Task: estimate the r2SCAN meta-GGA result for CoPd4Au (Pmmm).
Answer: volume-normalized absorption cross section of a small nanosphere in water (400–700 nm) 16 μm²/μm³ and volume-normalized absorption cross section of a small nanosphere in water (700–1350 nm) 3.6 μm²/μm³

Task: estimate the r2SCAN meta-GGA result for Yb2ScSbO6 (P21/c).
Answer: volume-normalized absorption cross section of a small nanosphere in water (400–700 nm) 6.1 μm²/μm³ and volume-normalized absorption cross section of a small nanosphere in water (700–1350 nm) 5.6 μm²/μm³

Q: What does r2SCAN meta-GGA give for Hf2ZnAl2 intermetallic (C2/m)?
A: The volume-normalized absorption cross section of a small nanosphere in water (400–700 nm) is 16 μm²/μm³ and the volume-normalized absorption cross section of a small nanosphere in water (700–1350 nm) is 5.8 μm²/μm³.

Q: What does r2SCAN meta-GGA give for Sc5RuAg4 (P4/mmm)?
A: The volume-normalized absorption cross section of a small nanosphere in water (400–700 nm) is 23 μm²/μm³ and the volume-normalized absorption cross section of a small nanosphere in water (700–1350 nm) is 9.2 μm²/μm³.

Q: What does r2SCAN meta-GGA give for Au3InSn3 intermetallic (R-3)?
A: The volume-normalized absorption cross section of a small nanosphere in water (400–700 nm) is 12 μm²/μm³ and the volume-normalized absorption cross section of a small nanosphere in water (700–1350 nm) is 2.4 μm²/μm³.

Q: What does r2SCAN meta-GGA give for holmium nickel boride (HoNiB4) (I4/mmm)?
A: The volume-normalized absorption cross section of a small nanosphere in water (400–700 nm) is 18 μm²/μm³ and the volume-normalized absorption cross section of a small nanosphere in water (700–1350 nm) is 6.2 μm²/μm³.

Q: What does r2SCAN+rVV10 give for Y6CTe5 (C2/m)?
A: The volume-normalized absorption cross section of a small nanosphere in water (400–700 nm) is 10 μm²/μm³ and the volume-normalized absorption cross section of a small nanosphere in water (700–1350 nm) is 13 μm²/μm³.

Q: What does r2SCAN meta-GGA give for Pt2Cu5Ga intermetallic (Pbam)?
A: The volume-normalized absorption cross section of a small nanosphere in water (400–700 nm) is 20 μm²/μm³ and the volume-normalized absorption cross section of a small nanosphere in water (700–1350 nm) is 3.4 μm²/μm³.

Task: estimate the r2SCAN meta-GGA result for USc2NbC4 (P2/m).
Answer: volume-normalized absorption cross section of a small nanosphere in water (400–700 nm) 12 μm²/μm³ and volume-normalized absorption cross section of a small nanosphere in water (700–1350 nm) 4.3 μm²/μm³

Q: What does r2SCAN meta-GGA give for CaMgAuAl (C2/m)?
A: The volume-normalized absorption cross section of a small nanosphere in water (400–700 nm) is 19 μm²/μm³ and the volume-normalized absorption cross section of a small nanosphere in water (700–1350 nm) is 5.4 μm²/μm³.

Q: What does r2SCAN meta-GGA give for ScRh2Ga intermetallic (Fm-3m)?
A: The volume-normalized absorption cross section of a small nanosphere in water (400–700 nm) is 15 μm²/μm³ and the volume-normalized absorption cross section of a small nanosphere in water (700–1350 nm) is 4.7 μm²/μm³.

Q: What does r2SCAN meta-GGA give for Pd3AuB (Amm2)?
A: The volume-normalized absorption cross section of a small nanosphere in water (400–700 nm) is 23 μm²/μm³ and the volume-normalized absorption cross section of a small nanosphere in water (700–1350 nm) is 6.3 μm²/μm³.